PET-OMat-S (machine-learned potential) predicts that Hg₃S₂Se (P6₃mc, No. 186) has an arithmetic mean of the Voigt and Reuss shear moduli of 15.29 GPa, a Hill-averaged Young's modulus of 41.22 GPa, a single-crystal elastic constant C11 of 65.36 GPa, a single-crystal elastic constant C12 of 36.58 GPa, a single-crystal elastic constant C13 of 31.57 GPa and a single-crystal elastic constant C33 of 76.85 GPa.
HSE12s gives TiZnAl (P6₃/mmc, No. 194) an arithmetic mean of the Voigt and Reuss shear moduli of 89.46 GPa, a Hill-averaged Young's modulus of 214.1 GPa, a single-crystal elastic constant C11 of 236.3 GPa, a single-crystal elastic constant C12 of 72.63 GPa, a single-crystal elastic constant C13 of 50.63 GPa and a single-crystal elastic constant C33 of 238.4 GPa.
r²SCAN predicts that RbRuF₆ (R-3m, No. 166) has an arithmetic mean of the Voigt and Reuss shear moduli of 9.07 GPa, a Hill-averaged Young's modulus of 23.86 GPa, a single-crystal elastic constant C11 of 44.05 GPa, a single-crystal elastic constant C12 of 17.37 GPa, a single-crystal elastic constant C13 of 7.40 GPa and a single-crystal elastic constant C33 of 42.61 GPa.
PBEsol predicts that Sr2ZrO2Se2 (I4/mmm) has an arithmetic mean of the Voigt and Reuss shear moduli of 50.36 GPa, a Hill-averaged Young's modulus of 124.5 GPa, a single-crystal elastic constant C11 of 200.1 GPa, a single-crystal elastic constant C12 of 78.80 GPa and a single-crystal elastic constant C13 of 25.42 GPa.
PET-OMAD-S (machine-learned potential) gives LuHgSn₂ (P4/nmm, No. 129) an arithmetic mean of the Voigt and Reuss shear moduli of 25.95 GPa, a Hill-averaged Young's modulus of 68.74 GPa, a single-crystal elastic constant C11 of 96.12 GPa, a single-crystal elastic constant C12 of 59.98 GPa, a single-crystal elastic constant C13 of 45.57 GPa and a single-crystal elastic constant C33 of 94.13 GPa.
MACE-MPA-0 (machine-learned potential) predicts that PdAg (P21/m) (on the lattice of AuAg) has an arithmetic mean of the Voigt and Reuss shear moduli of 29.13 GPa, a Hill-averaged Young's modulus of 76.85 GPa, a VRH Poisson's ratio of 0.319, a v_L (polycrystal) of 3.330 km/s, a shear sound speed (polycrystalline) of 1.717 km/s and a θ_D^el of 218.4 K.
PBEsol gives BaTaRhO₆ (P312, No. 149) an arithmetic mean of the Voigt and Reuss shear moduli of 34.55 GPa, a Hill-averaged Young's modulus of 92.43 GPa, a single-crystal elastic constant C11 of 182.4 GPa, a single-crystal elastic constant C12 of 95.50 GPa, a single-crystal elastic constant C13 of 62.37 GPa and a single-crystal elastic constant C33 of 103.0 GPa.
PET-OMat-S (machine-learned potential) gives NaRuS₂ (P-3m1, No. 164) an arithmetic mean of the Voigt and Reuss shear moduli of 18.56 GPa, a Hill-averaged Young's modulus of 50.64 GPa, a single-crystal elastic constant C11 of 85.55 GPa, a single-crystal elastic constant C12 of 60.96 GPa, a single-crystal elastic constant C13 of 44.18 GPa and a single-crystal elastic constant C33 of 89.04 GPa.
HSE12s predicts that L12 AgCu3 (Pm-3m) (on the lattice of PdCu3) has an arithmetic mean of the Voigt and Reuss shear moduli of 48.46 GPa, a Hill-averaged Young's modulus of 130.3 GPa, a single-crystal elastic constant C11 of 172.5 GPa, a single-crystal elastic constant C12 of 123.9 GPa, a single-crystal elastic constant C44 of 76.73 GPa and a VRH Poisson's ratio of 0.345.
PET-OMat-S (machine-learned potential) gives Ge₁₃C (I-4m2, No. 119) an arithmetic mean of the Voigt and Reuss shear moduli of 44.17 GPa, a Hill-averaged Young's modulus of 107.1 GPa, a single-crystal elastic constant C11 of 126.9 GPa, a single-crystal elastic constant C12 of 21.94 GPa, a single-crystal elastic constant C13 of 38.91 GPa and a single-crystal elastic constant C33 of 105.9 GPa.
PBEsol gives CdZnSnO₄ (Pmma, No. 51) an arithmetic mean of the Voigt and Reuss shear moduli of 50.16 GPa, a Hill-averaged Young's modulus of 135.0 GPa, a VRH Poisson's ratio of 0.346, a v_L (polycrystal) of 5.666 km/s and a shear sound speed (polycrystalline) of 2.749 km/s.
PET-MAD-S 1.6 (machine-learned potential) predicts that Sc₃GeN₂ (P6₃/mmc, No. 194) has an arithmetic mean of the Voigt and Reuss shear moduli of 119.0 GPa, a Hill-averaged Young's modulus of 280.7 GPa, a single-crystal elastic constant C11 of 289.2 GPa, a single-crystal elastic constant C12 of 72.21 GPa, a single-crystal elastic constant C13 of 62.99 GPa and a single-crystal elastic constant C33 of 338.5 GPa.